Relaxed structures from a DFT study of interstitial O near the interface of Al2O3 on GaN(0001)

They can include metastable forms and reference structures, such as a clean host or a free molecule. Learned potentials proposed many of the starting structures, and made any amorphous part.

A periodic cell (Al104Ga150H8N150O159), relaxed in HSE06:
571
Lattice="11.037 11.47 0 -11.92 11.47 0 -0.3313 -0.3754 23.6772" pbc="T T T"
N -3.61 5.491 0.039
N 0.798 10.088 0.041
N -6.305 14.72 0.006
N 2.542 4.002 0.068
N -0.514 4.783 0.108
N -4.515 8.554 0.141
N -7.583 9.383 0.146
N -3.161 13.922 0.133
N 8.301 13.915 0.113
N 2.085 15.481 0.083
N -0.956 16.257 0.14
N -4.046 16.956 0.074
N 0.333 1.685 0.225
N 4.75 6.275 0.173
N 6.965 8.559 0.154
N 3.906 9.368 0.183
N -5.372 11.645 0.24
N 6.086 11.644 0.239
N -0.1 13.159 0.203
N 4.304 17.751 0.159
N -1.869 19.315 0.245
N 1.688 7.062 0.253
N -1.428 7.829 0.283
N -2.316 10.885 0.279
N 9.156 10.865 0.265
N 1.228 18.553 0.259
N 0.295 21.597 0.372
Ga 2.548 10.629 0.743
Ga -6.736 12.967 0.697
Ga 4.716 12.959 0.674
Ga -9.76 13.668 0.703
Ga 1.72 13.669 0.709
Ga -4.542 15.205 0.704
Ga 6.917 15.202 0.669
Ga 3.872 15.951 0.748
Ga -1.008 3.019 0.768
Ga 1.232 5.241 0.791
Ga -1.893 6.001 0.791
Ga -4.919 6.749 0.762
Ga 3.483 7.58 0.82
Ga 0.345 8.357 0.831
Ga -5.809 9.827 0.812
Ga 5.669 9.828 0.828
Ga -8.889 10.666 0.753
Ga -0.508 11.337 0.8
Ga 7.85 12.184 0.837
Ga -1.434 14.48 0.79
Ga -7.597 15.947 0.757
Ga 0.791 16.719 0.808
Ga -2.336 17.484 0.802
Ga -5.355 18.223 0.77
Ga 3.034 19.061 0.801
Ga -2.79 9.079 0.875
Ga 8.688 9.072 0.884
Ga 10.876 11.414 0.935
Ga -3.608 12.195 0.858
Ga -0.134 19.776 0.914
N 2.109 2.204 2.678
N -0.98 2.982 2.724
N 4.309 4.493 2.718
N 1.229 5.263 2.736
N -1.865 6.018 2.744
N -4.949 6.79 2.723
N 6.532 6.788 2.734
N -8.945 10.629 2.713
N 2.541 10.625 2.709
N -0.524 11.377 2.742
N -6.735 12.915 2.678
N 4.74 12.918 2.666
N 1.671 13.677 2.678
N -1.414 14.447 2.737
N -4.518 15.197 2.696
N 6.954 15.2 2.672
N 3.864 15.969 2.711
N 0.789 16.739 2.749
N 2.99 19.043 2.744
N 3.437 7.566 2.756
N 0.354 8.333 2.766
N -2.757 9.092 2.8
N 8.725 9.09 2.813
N -5.838 9.856 2.752
N 5.646 9.856 2.766
N 10.918 11.402 2.844
N -3.63 12.161 2.784
N 7.843 12.159 2.772
N -2.304 17.494 2.756
N -0.101 19.787 2.831
Ga 2.99 12.409 3.344
Ga -6.278 14.69 3.343
Ga 5.197 14.691 3.329
Ga 0.35 1.726 3.396
Ga 2.55 3.981 3.362
Ga -0.537 4.757 3.384
Ga -3.638 5.501 3.352
Ga 4.764 6.278 3.359
Ga 1.673 7.045 3.39
Ga -1.421 7.805 3.384
Ga -4.525 8.57 3.397
Ga 6.953 8.569 3.407
Ga -7.614 9.36 3.375
Ga 3.868 9.36 3.373
Ga 0.797 10.113 3.401
Ga -2.297 10.882 3.399
Ga 9.148 10.881 3.442
Ga -5.411 11.653 3.37
Ga 6.061 11.659 3.365
Ga -8.491 12.413 3.355
Ga -0.085 13.169 3.366
Ga -3.189 13.952 3.382
Ga 8.282 13.954 3.367
Ga 2.109 15.449 3.364
Ga -0.976 16.226 3.394
Ga -4.077 16.972 3.364
Ga 4.319 17.752 3.351
Ga 1.237 18.511 3.416
Ga -1.877 19.271 3.428
Ga 0.342 21.588 3.422
N 0.348 1.704 5.344
N 2.54 3.984 5.321
N -0.537 4.751 5.338
N -3.631 5.518 5.305
N 4.759 6.29 5.312
N 1.663 7.042 5.338
N -1.417 7.808 5.334
N -4.515 8.589 5.341
N -7.615 9.358 5.325
N 3.865 9.357 5.324
N 0.784 10.106 5.344
N -2.294 10.88 5.346
N -5.403 11.65 5.319
N 6.073 11.654 5.316
N -8.498 12.408 5.311
N 2.981 12.407 5.303
N -0.094 13.162 5.322
N -3.179 13.938 5.336
N 8.297 13.939 5.326
N -6.278 14.694 5.301
N 5.199 14.697 5.29
N 2.097 15.454 5.322
N -0.977 16.221 5.348
N -4.07 16.987 5.317
N 4.315 17.764 5.306
N 6.964 8.587 5.351
N 9.171 10.878 5.378
N 1.226 18.51 5.358
N -1.865 19.277 5.368
N 0.342 21.578 5.362
Ga 4.314 4.502 5.928
Ga -4.949 6.795 5.944
Ga 4.742 12.92 5.946
Ga 6.962 15.209 5.946
Ga 3.872 15.972 5.924
Ga -0.092 -0.081 6.001
Ga 2.107 2.206 5.987
Ga -0.976 2.97 5.987
Ga 1.224 5.261 5.987
Ga -1.87 6.025 5.96
Ga 6.529 6.795 5.953
Ga -8.044 7.568 5.96
Ga 3.431 7.567 5.95
Ga 0.343 8.32 5.983
Ga -2.735 9.09 5.97
Ga 8.736 9.088 5.996
Ga -5.846 9.869 5.96
Ga 5.632 9.871 5.959
Ga -8.934 10.63 5.984
Ga 2.544 10.63 5.974
Ga -0.529 11.385 5.993
Ga -3.632 12.149 5.965
Ga 7.838 12.156 5.973
Ga -6.734 12.917 5.954
Ga 1.663 13.671 5.976
Ga -1.41 14.433 5.984
Ga -4.513 15.208 5.955
Ga 0.783 16.728 5.997
Ga -2.311 17.49 5.98
Ga -0.097 19.791 5.998
N 2.097 2.201 7.944
N -0.964 2.954 7.944
N -4.069 3.741 7.895
N 4.311 4.512 7.87
N -1.873 6.022 7.91
N -4.94 6.814 7.888
N 6.539 6.814 7.897
N -8.053 7.575 7.907
N 3.424 7.574 7.899
N 0.345 8.313 7.936
N -2.716 9.09 7.919
N -5.85 9.881 7.907
N 5.629 9.882 7.905
N -8.944 10.63 7.931
N 2.531 10.63 7.922
N -0.518 11.375 7.948
N -3.63 12.139 7.917
N 7.846 12.142 7.922
N -6.746 12.92 7.9
N 4.73 12.922 7.893
N 1.653 13.671 7.936
N -1.401 14.423 7.944
N -4.507 15.211 7.903
N 3.868 15.983 7.868
N -2.313 17.489 7.928
N -0.095 19.783 7.949
N -3.159 20.559 7.94
N 1.216 5.26 7.957
N -11.996 11.375 7.956
N 0.774 16.73 7.965
Ga -2.747 2.456 8.538
Ga 2.571 3.981 8.544
Ga -3.637 5.528 8.549
Ga -6.711 6.299 8.487
Ga 4.766 6.301 8.488
Ga -4.503 8.615 8.511
Ga 6.972 8.617 8.521
Ga -7.616 9.364 8.548
Ga 3.861 9.364 8.537
Ga -3.184 13.923 8.538
Ga -6.287 14.706 8.502
Ga 5.189 14.706 8.5
Ga 2.128 15.449 8.544
Ga 0.347 1.671 8.631
Ga -0.576 4.751 8.575
Ga 1.675 7.057 8.571
Ga -1.414 7.788 8.579
Ga -10.688 10.085 8.618
Ga 0.789 10.083 8.608
Ga -2.286 10.878 8.574
Ga 9.191 10.881 8.581
Ga -5.411 11.671 8.558
Ga 6.064 11.673 8.555
Ga -8.498 12.402 8.591
Ga 2.979 12.403 8.582
Ga -0.093 13.139 8.629
Ga -1.015 16.218 8.586
Ga -4.08 16.999 8.561
Ga 1.234 18.526 8.581
Ga -1.854 19.258 8.592
N -6.698 6.319 10.408
N 4.779 6.322 10.41
N -4.491 8.666 10.442
N -6.288 14.73 10.426
N 5.185 14.726 10.425
N -2.744 2.459 10.472
N 2.6 3.979 10.503
N -0.603 4.747 10.546
N -3.664 5.533 10.51
N -1.409 7.753 10.532
N 6.984 8.67 10.45
N -7.628 9.374 10.489
N 3.85 9.377 10.477
N -2.263 10.885 10.52
N 9.217 10.886 10.525
N -5.436 11.715 10.507
N 6.04 11.72 10.5
N -8.523 12.397 10.546
N 2.955 12.399 10.537
N -3.18 13.928 10.474
N 2.154 15.448 10.504
N -4.108 17.008 10.522
N -1.848 19.226 10.544
N 0.344 1.637 10.627
N 1.696 7.032 10.553
N -10.672 10.02 10.58
N 0.802 10.019 10.572
N -0.097 13.106 10.626
N -1.044 16.217 10.561
N 1.254 18.5 10.563
Ga -4.093 3.722 11.043
Ga 1.222 5.22 10.996
Ga -4.529 15.193 11.046
Ga 0.782 16.689 11.012
Ga -1.009 2.932 11.131
Ga 4.376 4.559 11.07
Ga -4.966 6.867 11.059
Ga 6.507 6.873 11.069
Ga -7.99 7.581 11.088
Ga 3.488 7.589 11.081
Ga -2.706 9.107 11.084
Ga 8.77 9.11 11.091
Ga -5.847 9.917 11.064
Ga 5.627 9.926 11.063
Ga -1.446 14.4 11.141
Ga 3.931 16.027 11.069
Ga 2.121 2.219 11.204
Ga 0.338 8.238 11.246
Ga -8.94 10.616 11.218
Ga 2.537 10.616 11.203
Ga -3.639 12.143 11.163
Ga 7.836 12.144 11.162
Ga -6.773 12.997 11.167
Ga 4.704 12.994 11.165
Ga 1.68 13.686 11.204
Ga -1.945 6.02 11.266
Ga -11.989 11.268 11.294
Ga -0.511 11.269 11.288
Ga -2.388 17.496 11.273
Ga -0.101 19.711 11.259
H -3.596 12.108 12.703
H 7.872 12.103 12.698
O 1.093 5.041 12.826
O -4.888 7.376 12.822
O 6.575 7.395 12.832
O 0.668 16.509 12.848
O -7.608 7.479 12.89
O 3.876 7.515 12.883
O -2.403 8.957 12.912
O -6.148 9.96 12.882
O 5.321 10.001 12.877
O -7.124 13.437 12.925
O 4.357 13.405 12.94
O -4.602 14.854 12.87
O 6.863 14.853 12.867
O 4.302 16.237 12.914
O -7.157 16.262 12.916
O -2.85 20.428 12.919
O 1.829 2.476 13.04
O 1.398 13.937 13.044
O -1.099 3.019 13.061
O -2.442 6.131 13.127
O -0.247 10.704 13.082
O -8.921 10.84 13.113
O 2.552 10.843 13.088
O -1.524 14.481 13.077
O -2.886 17.619 13.133
O -0.681 22.152 13.082
O 0.227 7.859 13.158
O -0.208 19.331 13.171
Al -3.332 7.666 13.653
Al -6.324 14.792 13.734
Al 5.155 14.779 13.741
Al -3.792 19.148 13.66
Al 0.49 3.602 13.771
Al -6.184 8.34 13.801
Al 5.289 8.391 13.806
Al 0.07 15.063 13.788
Al -2.766 2.909 13.869
Al 4.024 6.082 13.914
Al 0.833 6.383 13.931
Al -7.311 10.834 13.945
Al 4.156 10.898 13.941
Al -3.196 14.377 13.876
Al 3.563 17.517 13.931
Al 0.393 17.855 13.948
Al -0.909 9.203 14.058
Al -1.36 20.669 14.068
Al 1.125 11.144 14.296
Al -10.369 11.155 14.31
Al -9.107 13.894 14.534
Al 2.394 13.875 14.534
O -3.28 12.806 14.739
O 8.183 12.802 14.712
O -0.296 5.24 14.811
O 2.422 6.207 14.758
O -4.508 8.602 14.844
O -0.734 16.714 14.834
O 1.969 17.69 14.799
Al -2.141 5.735 14.912
O 6.966 8.629 14.851
Al -2.584 17.221 14.908
O -6.381 6.83 15.038
O -7.244 9.369 14.976
O 4.243 9.424 14.973
O -6.43 11.933 14.996
O 5.084 11.941 15.012
O -7.819 15.076 14.993
O 3.668 15.075 14.998
O 0.353 0.82 15.091
O 5.078 6.87 15.057
O -1.834 7.621 15.098
O -0.041 12.259 15.149
O -2.245 19.105 15.106
O -2.5 4.011 15.173
O 0.708 9.64 15.232
O -2.036 10.24 15.2
O 9.432 10.239 15.202
O 2.594 12.221 15.218
O -8.932 12.256 15.25
O -5.28 14.451 15.215
O 6.202 14.453 15.225
O -2.942 15.494 15.172
O 1.317 3.17 15.35
Al 9.655 11.968 15.335
O 0.247 21.137 15.276
Al -1.793 11.966 15.352
O 0.904 14.613 15.359
Al -4.925 12.636 15.561
Al 6.575 12.644 15.586
O -4.394 17.419 15.615
O -3.942 5.93 15.657
Al -3.511 9.623 15.925
Al 7.964 9.638 15.953
Al -4.973 7.303 16.107
Al 6.504 7.324 16.115
Al -4 4.21 16.293
Al -4.449 15.698 16.266
Al 2.414 6.487 16.509
O -4.223 11.087 16.513
O 7.277 11.112 16.542
Al -7.455 12.316 16.497
Al 4.067 12.305 16.503
Al 0.573 1.948 16.57
Al -0.16 5.025 16.61
Al 0.171 13.423 16.619
Al -0.639 16.506 16.635
Al 1.938 17.949 16.556
Al -7.438 9.124 16.669
Al 4.061 9.154 16.661
Al -7.57 15.448 16.711
Al 3.923 15.429 16.726
O -1.201 1.418 16.813
O 2.568 8.215 16.841
O -1.6 12.877 16.835
O -1.74 5.807 16.943
O 0.755 6.435 16.924
O -8.958 8.217 16.913
Al 0.978 9.123 16.887
Al 0.471 20.648 16.946
Al -1.857 7.59 17.023
O -2.216 17.302 16.951
O 0.279 17.902 16.983
Al -2.285 19.094 17.014
O -3.504 8.268 17.077
O -3.95 19.719 17.066
O -5.781 12.89 17.183
O 5.722 12.895 17.205
O -6.156 8.018 17.321
O 5.326 8.06 17.345
O 3.389 13.834 17.28
O -8.093 13.869 17.309
O -5.986 16.021 17.337
O 3.251 5.23 17.419
O -0.703 8.883 17.433
O -7.499 10.736 17.418
O 5.499 15.98 17.377
O 2.812 16.681 17.421
O -0.038 3.517 17.508
O 3.953 10.75 17.453
O -0.496 14.984 17.491
O -1.197 20.404 17.528
O -2.947 3.808 17.772
O -3.416 15.285 17.76
Al -1.876 2.451 18.039
Al -4.754 11.828 18.036
O -10.541 12.741 17.984
Al -2.344 13.928 18.009
Al 6.758 11.849 18.082
O 1.059 12.861 18.102
O -9.91 9.906 18.509
O 1.548 9.86 18.477
Al -2.397 5.335 18.694
O -3.419 12.648 18.737
Al -2.852 16.825 18.689
O 8.066 12.712 18.804
O -1.772 7.173 18.986
Al -6.368 7.667 19.043
Al 2.859 13.792 18.961
Al -8.391 13.871 19.05
O -2.239 18.665 19.014
Al 5.092 7.708 19.071
Al -1.181 9.32 19.108
O 8.593 10.234 19.163
O -5.538 10.778 19.205
O 5.879 10.842 19.237
Al -10.347 11.526 19.172
Al 1.094 11.459 19.206
Al 5.47 16.099 19.202
Al -5.977 16.159 19.152
O 2.202 3.637 19.346
Al -7.351 10.674 19.304
Al 4.08 10.668 19.349
O -0.624 11.031 19.308
O 1.689 15.134 19.34
Al -1.849 20.602 19.298
Al 0.357 3.427 19.375
Al 2.949 5.334 19.364
O -6.799 6.01 19.427
O 4.682 6.03 19.415
O -7.675 8.825 19.356
O 3.745 8.822 19.42
O -2.775 10.113 19.36
Al -0.13 14.924 19.374
O -1.19 16.42 19.399
Al 2.532 16.754 19.376
O -0.829 2.107 19.491
O -0.75 4.916 19.46
O 1.685 6.639 19.462
O -8.398 12.146 19.488
O -1.364 13.665 19.503
O 1.298 18.081 19.469
Al 1.579 19.876 19.545
Al 1.941 8.447 19.648
O 2.935 12.083 19.594
O -3.924 5.183 19.711
Al 9.43 11.922 19.699
Al -2.06 11.973 19.674
O -6.977 14.788 19.686
O 4.349 14.762 19.674
O -4.361 16.672 19.711
O -1.022 22.295 19.72
Al -0.189 6.644 19.8
Al -0.596 18.095 19.796
O -4.957 8.09 19.931
O 6.521 8.149 19.931
Al -4.347 9.684 19.857
Al 7.092 9.767 19.886
O -0.292 19.889 20.01
O 0.111 8.487 20.068
O -10.173 11.455 21.032
O 1.133 11.193 21.141
O -2.384 20.517 21.234
Al 0.081 21.311 21.165
O 0.574 3.621 21.297
O 3.07 5.146 21.287
O -9.399 8.855 21.304
O 3.957 10.632 21.318
O -7.419 10.678 21.289
O 0.099 15.093 21.308
O 2.626 16.586 21.302
O -2.589 12.094 21.413
O 8.854 12.059 21.417
O -5.16 13.557 21.389
O 6.283 13.582 21.356
O -0.693 6.306 21.544
O 2.035 8.654 21.467
O -8.412 13.81 21.526
O 5.372 16.25 21.538
O -1.153 17.747 21.529
O -2.501 3.832 21.582
Al -3.864 5.114 21.65
O -4.226 9.752 21.627
O 2.963 13.754 21.559
Al 4.791 14.425 21.568
Al -6.611 14.457 21.61
O -2.947 15.318 21.601
O -6.101 16.259 21.59
O -3.453 6.911 21.727
O -6.658 7.665 21.726
O 4.83 7.657 21.732
O -1.439 9.256 21.744
O 7.111 9.85 21.659
Al 2.715 11.93 21.683
Al -8.622 12.001 21.674
Al -4.317 16.584 21.682
Al 0.479 9.595 21.77
O -3.964 18.343 21.762
Al 2.269 3.652 21.853
Al -0.854 4.503 21.89
Al -4.841 8.065 21.878
Al 6.631 8.099 21.879
Al -3.547 13.597 21.925
Al 7.901 13.577 21.896
Al 1.796 15.11 21.87
Al -1.305 15.975 21.937
Al 4.489 5.914 21.99
Al 3.662 9.014 22.003
Al -7.8 9.064 21.958
Al 4.045 17.379 21.972
Al -1.842 7.515 22.133
Al 8.748 10.407 22.111
Al -2.704 10.469 22.136
Al -2.328 18.96 22.073
O -0.625 21.198 22.735
H -0.039 1.226 22.887
H 1.353 6.718 22.912
H 5.802 11.22 22.898
H -5.668 11.252 22.898
H -0.456 12.766 22.862
H 0.84 18.217 22.92
N -8.798 12.007 23.643
N 2.648 11.986 23.658
N 4.815 14.343 23.658
